## TaN (space group Fm-3m, no. 225), randomly placed Si atoms on Ta sites, 2.9 defects per 100 lattice sites, i.e. 6% of the Ta sublattice, static lattice, directionally averaged
LDA + Kubo-Greenwood on PBEsol geometries results
remark: not checked against measurements; may be somewhat high, as the method gives the perfect crystal a resistivity too; the perfect host distorts too; part may come from the host's own distortion
residual resistivity: 59.0 μΩ cm
residual resistivity per defect concentration: 20 μΩ cm per % of sites

## SiBr3Cl* on Si-terminated NbSi2(10-12)
rev-vdW-DF2 results
zero-point energy change on adsorption: 0.02 eV
net Bader charge on the adsorbate: -0.04 e
work function change on adsorption (one adsorbate per 1.53 nm²): -0.08 eV
highest harmonic wavenumber of the adsorbate: 562 cm-1

## oxygen vacancy in a stack of (010)-oriented monoclinic HfO2 between two Pt(111) electrodes, in monoclinic HfO2, 4.1 Å from the outermost electrode layer at interface 1, site with 3 Hf nearest neighbours, areal density 9.4×10¹³ cm⁻²
HSE06 results
remark: one site in one model; the defect moves or rebonds away from this site; includes another atom's leaving its site; run without spin
number of Bader electrons that the electrode gains from the defect: 0.90
shortest distance across the vacancy, Hf-Hf: 3.31 Å

## the gas-phase dissociation WFCl5⁻ → WCl5⁻ + F
ωB97M-V//ωB97X-D3(BJ) results
remark: not checked against measurements; far from the other functionals
dissociation energy at 0 K: 4.42 eV

## gas-phase reaction As(NHtBu)3 → As(NH2)(NHtBu)2 + Me2C=CH2
PBE0-D3(BJ) results
magnitude of the transition state's imaginary frequency: 1085 cm-1
C-H distance in the transition state (breaking bond): 1.697 Å
N-C distance in the transition state (breaking bond): 1.559 Å
N-H distance in the transition state (forming bond): 1.143 Å

## amorphous In-Ga-Zn oxide (In:Ga:Zn = 10:1:1), In atom (bonded to 5 O at 2.08 to 2.21 Å), defect-free, quenched sample 4
HSE06 on r2SCAN geometries results
remark: such values missed their lab check, which had only other elements; a learned potential made the glass; the sign means little, as η is near 1
quadrupole coupling C_Q of ¹¹⁵In: -237 MHz

## an antiparallel bilayer of SnSe2 midway between AbC AcB and AbC BaC stacking, under a vertical pressure of 2 GPa, sites lettered from the bottom, anions in capitals
rev-vdW-DF2 results
remark: not checked against measurements; sensitive to the choice of valence shells
energy (enthalpy) relative to AbC AcB stacking: 50.04 meV per unit cell
interlayer spacing between the facing atomic planes: 2.745 Å

## H2S on fluorinated r-SnO2(110) with terminal and bridging F densities of 4.7 and 4.7 nm⁻², adsorbed without dissociation, 0.78/nm²
rev-vdW-DF2//r2SCAN+rVV10 results
remark: not checked against measurements; depends on the slab's thickness
adsorption energy (negative if bound): -0.58 eV